DFT results

| Crystal | Symmetry | Case | Method | Remark | Result |
|---|---|---|---|---|---|
| AlGaS3 | - | neutral S vacancy (next to 2 Al and 1 Ga) in a sheet, supercell size: 20 atoms | HSE12s | doubtful | E_vac − E_CBM 3.91 eV |
| PtAgCu8Al2 | P1 | - | r2SCAN | - | near-Fermi-level density of states (DOS, window half-width ≈ 0.4 eV) 0.267 states/eV per atom |
| Hf2NiSi2 | No. 12 | - | PBEsol | without LO-TO splitting | highest Γ-point phonon frequency 433 1/cm |
| Ba4CuPdZn2 | No. 187 | Mg-for-Zn substitution (next to 3 Pd), 1 out of 8 | r²SCAN+rVV10 | - | near-Fermi-level density of states (DOS, window half-width ≈ 0.4 eV) 0.849 states/eV per atom |
| GaIn3Se3Te | - | freestanding sheet | r2SCAN | - | average nearest-neighbor distance 2.618 Å; distance between the outermost atomic planes 5.486 Å; length of lattice vector a 4.040 Å; unit-cell parameter b 7.005 Å; mean interatomic distance between selenium and its 3 nearest neighbouring atoms 2.624 Å; mean interatomic distance between tellurium and its 3 nearest neighbouring atoms 2.765 Å |
| C4Hf2NbV (010) | No. 12 | 4.7 Å thick film | PBEsol | - | specific surface energy 3.60 J m⁻² |
| MgRh3Ti2 | No. 123 | neutral Mg vacancy, 24 atoms per supercell, pure elements as reference | MACE-MPA-0 (machine-learned potential) | - | defect formation enthalpy ΔH_f 2.15 eV |
| AlAs2Ga3P2 | No. 2 | - | PET-OMAD-S (machine-learned potential) | - | average volume per atom 21.7 Å^3/atom |
| P3Pd4SbSr2 | No. 115 | - | r2SCAN | - | near-Fermi-level density of states (DOS, window half-width ≈ 0.4 eV) 0.466 states/eV per atom |
| Cd4SeTe4Zn | No. 8 | - | LDA | - | calculated largest energy gap near the Fermi level 0.338 eV; calculated energy separation between the highest filled and lowest empty states 0.338 eV |
| Cd2SSe4Zn3 | No. 160 | neutral Zn vacancy (site 1 of 3), 30 atoms per supercell, pure elements as reference | LDA | doubtful: it includes the strain energy of another functional's geometry | defect formation enthalpy ΔH_f 3.42 eV |
| Al5Ru | No. 140 | - | LDA | - | near-Fermi-level density of states (DOS, window half-width ≈ 0.4 eV) 0.456 states/eV per atom |
| Mg2NaP2Rb | No. 99 | neutral Na vacancy, supercell size: 24 atoms | mTASK | - | largest atomic spin magnetic moment 0.083 Bohr magnetons |
| BiSbIn2O6 | R3 | - | MACE-MPA-0 (machine-learned potential) | - | formation energy -1.53 eV atom⁻¹ |
| B2NP (110) | No. 26 | 5.0 Å thick film | SCAN | - | calculated bandgap energy 2.64 eV |
| AuCu14Zn | No. 38 | neutral N at an interstitial site, 48 atoms per supercell, pure elements as reference | PBEsol | - | defect formation enthalpy ΔH_f 1.52 eV |